Simulation summary

[PET-MAD-S 1.6+D3(BJ) (machine-learned potential)] ordered Sc0.75In0.25N (C2/c, No. 15): energy relative to the C2/m ordering with 46% unlike pairs = -6.310 meV/atom
[r2SCAN+rVV10] Ta3WC4 (C2/c) (remark: doubtful: it includes the strain energy of another functional's geometry): energy relative to the C2/m ordering with 46% unlike pairs = 5.183 meV/atom